Simulation summary

Si, Zn_Si–Vac_Si pair, in its lowest form at each charge / HSE (remark: the spin is unsure) / lowest principal value of the elastic dipole tensor for q = -2, EF = E_VBM (positive = expansive): -13.2 eV / intermediate principal component of the defect elastic dipole in charge state -2, Fermi energy at the valence-band maximum, positive for a defect that expands the host: -4.2 eV / highest principal component of the elastic dipole tensor, P_max (charge state -2, Fermi level at the valence band maximum, positive for expansion of the host): -4.2 eV
reaction Ta((CH3)3CN)(N(CH3)2)(NH2)* → Ta((CH3)3CN)(N(CH3)2)(NH)* + H* on N-terminated ε-TaN(10-11) / harmonic transition-state theory on rev-vdW-DF2 (remark: this method missed its lab check on barriers) / log10 of the rate constant of the forward reaction in s⁻¹ at 200 °C: 5.3 / log10 of the rate constant of the forward reaction in s⁻¹ at 300 °C: 6.7 / log10 of the rate constant of the forward reaction in s⁻¹ at 400 °C: 7.7 / log10 of the reverse reaction rate per site in s⁻¹ at unit coverages and 300 °C: -3.7
α-cristobalite SiO2(101) with 4.9 F per nm², after replacing 3.7 O per nm² by 2 F each, reaction O(surface) + F2(g) → 2 F(surface) + 1/2 O2(g), 1.63 nm² cell / rev-vdW-DF2//r2SCAN+rVV10 (remark: not checked against measurements) / ΔEr averaged over coverage from 0 to this value: -3.72 eV
Al(CH2CHCH2)(C2H5)2 adsorbed on Al/Ni-terminated NiAl(110) / RPBE//rev-vdW-DF2 (remark: the same calculation in rev-vdW-DF2 missed its lab check) / adsorption energy, with more negative values meaning stronger binding: 0.12 eV / ΔEf (vs. Al(s), CH4(g), H2(g)): 7.07 eV
gas-phase reaction MgH2 → MgH + H / ωB97M(2)//PBE0-D3(BJ) (remark: not checked against measurements) / BDE_298: 291.0 kJ mol⁻¹
a-InGaZnO4 (low density, 5.24 g/cc), O atom (bonded to 2 Ga; to 2 Ga and 1 Zn without the defect; 2.39 Å from the defect) at interstitial H (charge +1; as a hydroxyl; nearest metals Zn at 2.5 Å, In at 2.7 Å, Ga at 3.2 Å, Ga at 3.4 Å and Zn at 3.5 Å) / HSE06 on r2SCAN geometries (remark: such values missed their lab check; a learned potential made the glass) / ¹⁷O NMR quadrupolar coupling parameter C_Q: -5.05 MHz
fluorinated monoclinic ZrO2(-111), with 18.0 F per nm², band of the antisymmetric Zr-F stretch of F bonded to three Zr (mixed with the Zr-F stretch of F bonded to two Zr; 3 modes per cell), 1.3 nm² cell / rev-vdW-DF2 / avg. bond length (stretching bonds): 2.194 Å
amorphous In-Ga-Zn-O (In:Ga:Zn = 2:1:1), O atom (bonded to 3 In and 1 Zn; 3.08 Å from the defect) at an O vacancy holding one H (charge +1; as H on metal; the missing O was bonded to 3 In and 1 Zn; nearest metals In at 1.9 Å, In at 2.5 Å, Zn at 2.6 Å, In at 2.7 Å and In at 3.3 Å) / r²SCAN (remark: not checked against measurements; a learned potential made the glass; includes a lasting rearrangement of the glass; without the cell's charged background, about 0.2 eV higher per unit of positive charge; with the core hole its sign may differ) / O 1s binding energy shift without final-state effects, relative to the O average in the defect-free film: -0.32 eV / O 1s BE shift (initial state only, same atom, defective minus pristine): -0.19 eV
H_i defect in amorphous In-Ga-Zn oxide, cation ratio In:Ga:Zn = 3:1:2, 168-atom sample no. 1, Fermi level at the conduction band minimum, against ½H2 / HSE06 (relaxed in HSE06) (remark: a learned potential made the glass; not checked against measurements) / E_form (q = +1, most stable site): -1.31 eV / lowest formation energy over sites at charge -1, considering only hydride configurations at -1: 0.86 eV / minimum E_form over sites (q = -1, hydroxyl next to 2 trapped electrons): 0.60 eV
reaction Ta((CH3)3CN)(N(CH3)2)3* → Ta(N(CH3)2)3* + (CH3)3CN* on Si-terminated TaSi2(10-12) / RPBE//rev-vdW-DF2 (remark: the reactant is unbound in this method, so this means little) / activation barrier relative to the adsorbed reactant: 1.70 eV
a-HfO2 with a surface OH coverage of 6.7 per nm², reaction Ru(dmpd)2 → Ru(dmpd)* + dmpd* (Ru(dmpd)2 = bis(2,4-dimethylpentadienyl)ruthenium), 1.19 nm² cell, gas at 10 Pa / transition-state theory on r2SCAN+rVV10 (remark: this method missed its lab check on sticking probabilities; a lower path may exist; crowded by its periodic images; one patch of a glass that a learned potential made; other bonds change too; the saddle may be that of another motion; with estimated vibrations) / log₁₀ of the Arrhenius prefactor for the surface reaction starting from the adsorbed state, in s⁻¹, at 250 °C: 12.5 / log10 of the surface reaction rate constant relative to the adsorbed state, k in s⁻¹, T = 250 °C: -16.2
the reaction COOH* → CO2* + H* on Si-terminated Mo3Si(110) / RPBE//rev-vdW-DF2 / activation barrier relative to the adsorbed reactant: 1.14 eV